Computed values

crystal & symmetry & system & functional & remark & result \\
\hline
orthorhombic BaCu$_{2}$Ga$_{5}$ & Immm, No. 71 & (010) slab, slab thickness = 17.7 Å & optPBE-vdW & - & density of states within about 0.2 eV of the Fermi level 0.347 states/eV per atom \\
Ti2RuNiGe2 & Pmn21 & (110) surface, 9.7 Å film & DFT (r2SCAN) & - & work function 4.23 eV \\
monoclinic V$_{2}$MnSn$_{2}$Si$_{4}$ & C2, No. 5 & - & PBEsol+DMFT & - & largest lasting moment of a d shell in the paramagnet 0.868 μB; largest instantaneous moment of a d shell 2.112 μB; mass enhancement of the quasiparticles 1.668 \\
cubic CaGa$_{2}$O$_{4}$ & Fd$\bar{3}$m, No. 227 & - & DD-RSH-CAM & - & calculated widest gap near the Fermi level 6.146 eV; calculated gap between filled and empty levels 6.146 eV \\
tetragonal GdCu$_{2}$Si$_{2}$ & I4/mmm, No. 139 & (100) slab, slab thickness = 4.0 Å & DFT (PBEsol) & - & net magnetic moment 1.41 μB/atom \\
hexagonal ordered Sn$_{0.5}$Si$_{0.5}$ & P6$_{3}$/mmc, No. 194 & - & SCAN & doubtful: it includes the strain energy of another functional's geometry & formation energy 0.15 eV/atom \\
monoclinic La$_{4}$Co$_{2}$Zn$_{3}$ & P2/m, No. 10 & - & DFT (r2SCAN) & - & density of states within about 0.4 eV of the Fermi level 0.826 states/eV per atom \\
trigonal NbTi$_{2}$Si$_{3}$C$_{6}$ & P3m1, No. 156 & Sc on the Ti site (site 1 of 2), substitution level 1/6 & r²SCAN+rVV10 & - & substitution energy 0.34 eV \\
monoclinic Ta$_{4}$Nb$_{4}$Cr$_{12}$Co$_{3}$Ni & C2/m, No. 12 & - & SevenNet-l3i5 (machine-learned potential) & - & formation energy -0.17 eV/atom \\
hexagonal AuCu$_{6}$Sn$_{5}$ & P$\bar{6}$m2, No. 187 & - & DFT (r2SCAN) & - & lattice constant a 4.085 Å; lattice constant c 15.12 Å \\
vacancy-ordered double perovskite Cs$_{2}$TeBr$_{6}$ & - & Se on the Br site, substitution level 1/24 & PET-OMat-S (machine-learned potential) & - & substitution energy 1.90 eV \\
orthorhombic LuTaN$_{2}$O & Fmmm, No. 69 & - & DFT (r2SCAN) & - & onset of strong absorption (10 per μm) 1.977 eV; reflectance at 589 nm 31.83 %; refractive index at 589 nm 3.477; extinction coefficient at 589 nm 0.598; refractive index at 193 nm 2.089; extinction coefficient at 193 nm 1.397 \\